{"formula": "rock-salt InN", "sg": "Fm-3m", "experiment": "InN (P63mc): formation enthalpy = -4.8 kcal/mol (298 K)", "xc": "PBEsol", "formation energy [eV per atom]": -0.02}
{"formula": "ordered W0.5Mo0.5O2", "sg": "P-6m2", "xc": "rev-vdW-DF2", "formation energy [eV per atom]": -2.07}
{"formula": "Mg2CdZnO4", "sg": "P4/mmm", "xc": "PBE", "formation energy [eV per atom]": -1.83}
{"formula": "In3P2Sb", "sg": "Imm2", "xc": "PBE+D3(BJ)", "formation energy [eV per atom]": -0.13}
{"formula": "Hf2ZrTiO8", "sg": "C2/m", "xc": "PBEsol", "formation energy [eV per atom]": -3.40}
{"formula": "CsKH6PbO6", "sg": "R3", "xc": "PBEsol", "formation energy [eV per atom]": -1.23}
{"formula": "Pb5Ge3O8", "sg": "Cm", "xc": "LDA", "remark": "doubtful: it includes the strain energy of another functional's geometry", "formation energy [eV per atom]": -1.21}
{"formula": "BaCaMn2Bi4", "sg": "P4mm", "xc": "SevenNet-l3i5 (machine-learned potential)", "remark": "not the ground state", "formation energy [eV per atom]": -0.29}